Computed values

crystal	symmetry	system	functional	remark	result	experimental value
HfZrN2	P-6m2	(11-20) surface, 4.7 Å film	PBEsol	-	average nearest-neighbour interatomic distance 2.102 Å; slab thickness between the outermost nuclei 3.034 Å; shortest interatomic distance 2.047 Å	-
(101)-oriented bismuth oxytelluride surface	I4/mmm	7.6 Å slab	PBE+D4	-	E_vac − E_CBM 3.10 eV	-
ScZrGa2Ge2	C2	hafnium incorporated on the scandium sublattice (Hf_Sc), sublattice concentration 1/6	r²SCAN+rVV10	-	average DOS within approximately ±0.4 eV of the Fermi level 0.391 states/eV per atom	-
ScAl3O6	R3	-	PBE+D2	-	calculated widest band gap in the vicinity of the Fermi level 5.130 eV; calculated HOMO-LUMO gap 5.130 eV	-
W4SeTe7	P3m1	Sb substituting for W (site 2 of 4), 1 in 12	r²SCAN+rVV10	doubtful: it includes the strain energy of another functional's geometry	energy of substitution 3.23 eV	-
MoFeP	Pnma	-	optB88-vdW	-	average DOS within approximately ±0.4 eV of the Fermi level 0.815 states/eV per atom	-
AuAgIn	F-43m	(110) surface, 4.5 Å film	PET-OMat-S (machine-learned potential)	-	surface energy σ 0.57 J/m2	-
(100)-oriented Cs3Rb3Cl3IBr2 surface	Cmm2	8.7 Å slab	r2SCAN	-	calculated minimum vertical band gap 4.436 eV	-
CrTaO4	Cmmm	(100) surface, 9.8 Å film	PBE	-	surface energy σ 1.58 J/m2	-
(11-20)-oriented Ti2CN surface	R-3m	4.5 Å slab	r2SCAN	-	surface energy σ 3.60 J/m2	-
LuTlPI	-	sheet	PBEsol	doubtful	E_vac − E_CBM 3.20 eV	-
Hf3SSe5	Cm	-	PET-OMAD-S+D3(BJ) (machine-learned potential)	without LO-TO splitting	highest phonon wavenumber at q = 0 (without LO–TO splitting) 297 cm⁻¹	-
ordered InSe0.5S0.5	P-3m1	2D slab, 1-layer slab	r2SCAN	doubtful	E_vac − E_CBM 4.24 eV	-
Ta2HfNbCo6Ga2	P3m1	-	AM05	-	average DOS within approximately ±0.4 eV of the Fermi level 1.171 states/eV per atom; ΔH_mix relative to TaNbCo3Ga (P-6m2) and TaHfCo3Ga (P-6m2) 2.169 meV atom⁻¹	-
CoNi4Al5	P4/m	-	EAM (force field)	without LO-TO splitting	highest phonon wavenumber at q = 0 (without LO–TO splitting) 380 cm⁻¹	-
gallium arsenide	-	neutral arsenic-site vacancy (V_As), 32-atom supercell, As-rich conditions	r2SCAN	doubtful: it includes the strain energy of another functional's geometry	E_form 4.09 eV	-
NbReSi	P31m	neutral rhenium-site vacancy (V_Re), pure-element reservoirs, 27-atom supercell	PET-OMAD-S (machine-learned potential)	-	E_form 0.97 eV	-
Sc5InN6	C2/m	(100) surface, 4.8 Å film	TPSS	doubtful: it includes the strain energy of another functional's geometry	surface energy σ 3.11 J/m2	-
ordered Zr0.5Ti0.5NCl	Pmm2	2D slab, 2 monolayers	PBE+D3(BJ)	-	cleavage energy Ecl 0.27 J/m2	-
(010)-oriented ordered In0.6Al0.2Ga0.2P surface	Cm	8.1 Å slab	PBEsol	-	VBM depth below vacuum 5.38 eV	-
wolframite-type nickel tungstate	-	-	HSEsol	not the ground state	calculated Eg 3.06 eV	band gap = 2.97 eV (wolframite)
(0001)-oriented Mg3Sn surface	P63/mmc	10.3 Å slab	r2SCAN	-	electron work function 3.67 eV	-
(010)-oriented SnGeSb2Te5 surface	Cm	12.4 Å slab	LDA	-	VBM depth below vacuum 4.66 eV	-
TiNbW2S4Se4	P-6m2	antimony incorporated on the selenium sublattice (Sb_Se) (site 1 of 2), Sb doping level: 6.25%	PBE+D3(BJ)	-	average DOS within approximately ±0.4 eV of the Fermi level 0.484 states/eV per atom	-